DFT results

Within r²SCAN-L, Ir4Pt2Al3Co3 (I4/mmm) (remark: doubtful: it includes the strain energy of another functional's geometry) is found to have a mixing energy relative to Ir2PtAl3 and Ir2PtCo3 in the P4/mmm structure of 13.42 meV atom⁻¹.